CoO$_3$H$_3$ (No. 8) / r2SCAN+U+rVV10 / theoretical density 3.66 g/cm3 / energy above the lowest-energy combination of other phases 13 meV atom⁻¹ [expt.: CoO3H3 (phase not stated): density 4.46 g/cm³]
delafossite NbCuN$_2$ / DFT (r2SCAN) / theoretical density 6.18 g/cm3 / energy above the lowest-energy combination of other phases 137 meV atom⁻¹ / cohesive energy per atom 5.56 eV atom⁻¹
AuLiGeO$_4$ (No. 15) / DFT (r2SCAN) / theoretical density 6.60 g/cm3 / energy above the lowest-energy combination of other phases 45 meV atom⁻¹ / cohesive energy per atom 4.21 eV atom⁻¹
TiZrSr$_2$O$_6$ (No. 87) / DFT (r2SCAN) / theoretical density 5.28 g/cm3 / energy above the lowest-energy combination of other phases 14 meV atom⁻¹ / cohesive energy per atom 6.61 eV atom⁻¹
Tb$_3$HO$_4$ (No. 187) / DFT (r2SCAN) / theoretical density 8.21 g/cm3
NiFe2O4 (P4122) / r2SCAN+U / theoretical density 5.34 g/cm3 / energy above the lowest-energy combination of other phases -32 meV atom⁻¹ [expt.: NiFe2O4 (spinel, Fd-3m): density 5.38 g/cm³ (X-ray density)]
BiLi$_5$S$_4$ (No. 166) / r2SCAN+rVV10 / theoretical density 3.37 g/cm3 / cohesive energy per atom 3.51 eV atom⁻¹ / DOS(E$_F$) 0.047 per eV per atom
Fe$_4$TiScSi$_4$ (No. 26) / DFT (r2SCAN) / theoretical density 5.60 g/cm3 / energy above the lowest-energy combination of other phases 6 meV atom⁻¹ / cohesive energy per atom 5.14 eV atom⁻¹ / DOS(E$_F$) 0.29 per eV per atom
SrLiAs (No. 62) / DFT (r2SCAN) / theoretical density 4.04 g/cm3 / energy above the lowest-energy combination of other phases -62 meV atom⁻¹ / cohesive energy per atom 3.29 eV atom⁻¹
CsHfTaO5 (P21/m) / DFT (r2SCAN) / theoretical density 6.81 g/cm3 / cohesive energy per atom 6.83 eV atom⁻¹
Al$_3$NiCs$_4$O$_8$ (No. 81) / DFT (r2SCAN) / theoretical density 4.86 g/cm3 / cohesive energy per atom 4.91 eV atom⁻¹
Co(OH)2 (P-3m1) / DFT (r2SCAN) / theoretical density 3.86 g/cm3 / energy above the lowest-energy combination of other phases 50 meV atom⁻¹ / cohesive energy per atom 4.07 eV atom⁻¹ [expt.: density 3.81 g/cm³ (β, C6 type)]
Pd$_2$K$_3$RbC$_4$ (No. 156) / r2SCAN+rVV10 / theoretical density 3.20 g/cm3 / energy above the lowest-energy combination of other phases 8 meV atom⁻¹ / cohesive energy per atom 4.36 eV atom⁻¹
PtRh$_2$ (No. 70) / DFT (PBEsol) / theoretical density 15.84 g/cm3 / DOS(E$_F$) 1.56 per eV per atom
BaPtO3 (#194) / vdW-DF3-opt2 / theoretical density 8.32 g/cm3 / energy above the lowest-energy combination of other phases 19 meV atom⁻¹
Al$_8$Cr$_4$Y (No. 139) / DFT (PBE) / theoretical density 4.13 g/cm3 / energy above the lowest-energy combination of other phases 3 meV atom⁻¹ / cohesive energy per atom 3.94 eV atom⁻¹ / DOS(E$_F$) 0.48 per eV per atom
SrH$_2$SO (No. 11) / r2SCAN+rVV10 / theoretical density 2.86 g/cm3 / cohesive energy per atom 4.07 eV atom⁻¹
IrOs (No. 51) / DFT (PBE) / theoretical density 22.09 g/cm3 / energy above the lowest-energy combination of other phases 21 meV atom⁻¹ / cohesive energy per atom 7.85 eV atom⁻¹ / DOS(E$_F$) 0.83 per eV per atom
TiCu$_2$Na$_2$Se$_4$ (No. 8) / DFT (PBE) / theoretical density 4.20 g/cm3 / energy above the lowest-energy combination of other phases -17 meV atom⁻¹ / cohesive energy per atom 3.63 eV atom⁻¹
MoPbSrO$_5$ (No. 12) / DFT (r2SCAN) / theoretical density 5.73 g/cm3 / energy above the lowest-energy combination of other phases 79 meV atom⁻¹ / cohesive energy per atom 5.37 eV atom⁻¹
NiSc$_6$Si$_3$ (No. 38) / DFT (r2SCAN) / theoretical density 3.59 g/cm3 / energy above the lowest-energy combination of other phases 66 meV atom⁻¹ / cohesive energy per atom 4.96 eV atom⁻¹ / DOS(E$_F$) 0.50 per eV per atom
NiBe3 (I4/mmm) / DFT (r2SCAN) / theoretical density 4.26 g/cm3 / energy above the lowest-energy combination of other phases 12 meV atom⁻¹ / cohesive energy per atom 4.30 eV atom⁻¹ / DOS(E$_F$) 0.23 per eV per atom
TiAg$_3$KTe$_4$ (No. 215) / DFT (r2SCAN) / theoretical density 4.92 g/cm3 / energy above the lowest-energy combination of other phases 25 meV atom⁻¹ / cohesive energy per atom 3.14 eV atom⁻¹
AuCl (No. 138) / r2SCAN+D4 / theoretical density 7.75 g/cm3 [expt.: AuCl (I41/amd): density 7.6 g/cm³]
WSe2 (R3m) / DFT (PBE) / theoretical density 7.68 g/cm3 / energy above the lowest-energy combination of other phases -561 meV atom⁻¹ / cohesive energy per atom 5.11 eV atom⁻¹ [expt.: WSe2 (P63/mmc): cohesive energy 5.13 eV per atom (heats of formation); WSe2 (hexagonal, P63/mmc): density 9 g/cm³]
TiZr$_2$I$_6$ (No. 11) / r2SCAN+rVV10 / theoretical density 5.63 g/cm3 / energy above the lowest-energy combination of other phases 17 meV atom⁻¹ / cohesive energy per atom 3.83 eV atom⁻¹
Lu2O3 (Ia-3) / DFT (r2SCAN) / theoretical density 9.51 g/cm3 / energy above the lowest-energy combination of other phases -601 meV atom⁻¹ / cohesive energy per atom 7.30 eV atom⁻¹ [expt.: density 9.42 g/cm³ (theoretical density)]
EuLaO$_2$Se (No. 63) / DFT (r2SCAN) / theoretical density 6.71 g/cm3 / energy above the lowest-energy combination of other phases 30 meV atom⁻¹ / cohesive energy per atom 5.92 eV atom⁻¹ / DOS(E$_F$) 0.97 per eV per atom
FeF$_4$ (No. 64) / r2SCAN+U / theoretical density 3.49 g/cm3 / energy above the lowest-energy combination of other phases 29 meV atom⁻¹
TcO$_2$ (No. 60) / DFT (r2SCAN) / theoretical density 7.00 g/cm3 / energy above the lowest-energy combination of other phases -235 meV atom⁻¹ / cohesive energy per atom 5.65 eV atom⁻¹ [expt.: TcO2 (P21/c): density 6.9 g/cm³]
(C$_2$H$_3$N)$_2$(Br$_2$) (No. 12) / vdW-DF2 / theoretical density 1.94 g/cm3
Cr$_2$LiF$_6$ (No. 15) / DFT (r2SCAN) / theoretical density 3.77 g/cm3 / cohesive energy per atom 4.53 eV atom⁻¹